Calculated properties

Q: What does r2SCAN give for Sc on Si's site at the C core of the basal 90° Shockley partial in SiC (P63mc) (4H polytype, Burgers vector 1/3⟨1-100⟩, line along ⟨11-20⟩, glide plane (0001), core structure: glide set, with the single-period reconstruction, one defect per 12.3 Å of line)?
A: The distance from Sc to its nearest atom (in the bulk, charge -1) is 2.11 Å and the Löwdin charge of Sc (in the bulk, charge -1) is 1.06 e.